## gaseous AlH⁻, doublet, anion of: aluminium monohydride
ωB97X-D3(BJ) results
remark: more diffuse functions might bind the anion more
Al-H distance: 1.694 Å

## amorphous SiO2 with 4.1 OH per nm², reaction O-H* + Si3H8 → O-SiH(SiH3)2* + H2, 1.45 nm² cell, gas at 10 Pa
transition-state theory on ωB97M-V//r2SCAN+rVV10 results
remark: r2SCAN+rVV10 missed its lab check on sticking probabilities; one patch of a glass that a learned potential made; the slab has a lower form
log10 of the net rate per site in s⁻¹, ignoring competing reactions (150 °C): -14.4
log10 of the net rate per site in s⁻¹, ignoring competing reactions (250 °C): -11.9
log10 of the net rate per site in s⁻¹, ignoring competing reactions (350 °C): -10.2
log10 of the net rate per site in s⁻¹, ignoring competing reactions (450 °C): -8.9

## pair of neutral He and F atoms in vacuum, spin-polarized (unrestricted), lowest state found
scalar-relativistic r2SCAN results
net number of unpaired spins (0.6 Å apart): 1
net number of unpaired spins (0.7 Å apart): 1
net number of unpaired spins (0.8 Å apart): 1
net number of unpaired spins (0.9 Å apart): 1
net number of unpaired spins (1 Å apart): 1
net number of unpaired spins (1.1 Å apart): 1

## TiN(111):NH (one NH in each N site of the next layer to grow), reaction N-H* + MoCl5 → N-MoCl4* + HCl, surface cell area 0.93 nm²
optB88-vdW//r2SCAN+rVV10 results
remark: r2SCAN+rVV10 missed its lab check on barriers; a lower path may exist; crowded by its periodic images; the adsorbed molecule is an ion
activation barrier (from the adsorbed state): 1.55 eV

## hexagonal Laves phase HfAl2, crystal structure from r2SCAN
r2SCAN+SOC + Boltzmann transport with a constant mean free path results
remark: the same calculation in r2SCAN missed its lab check
apparent carrier density from the size of the mean Hall coefficient at 295 K: 0.603 ×10²² cm⁻³
Hall mobility at 295 K per nm of mean free path: 2.19 cm²/(V s)

## 4H-SiC (P63mc) doped with tellurium to 1.0×10²¹ cm⁻³ (2.08% of the carbon sites), periodic array of neutral dopants, site beside 4 Si (hexagonal), at the undoped r2SCAN lattice, site symmetry m, no spin-orbit coupling
LAK on r2SCAN geometries results
remark: not checked against measurements
calculated band gap of the undoped host: 3.008 eV

## amorphous H12Si108 (a-Si:H, 10 at.% H), reaction Si-H + H2 → Si-H + H2 of one molecule with one Si-H bond, at one 1.5 Å bond picked for a low product, with the attacked Si bonded to 1 H and 3 Si, and the leaving H to 1 Si, with the molecule beside it, before it reacts
r2SCAN+rVV10 results
remark: a learned potential made the glass
Bader charge of the attacked Si: 0.59 e
Bader charge of the leaving H: -0.63 e
Bader charge of the molecule's attacking H: 0.00 e
Bader charge of the transferred H: -0.01 e

## gas-phase reaction TaH3Cp2 → TaH2Cp2 + H
ωB97M(2)//PBE0-D3(BJ) results
remark: not checked against measurements
reaction enthalpy at 298 K: 272.0 kJ/mol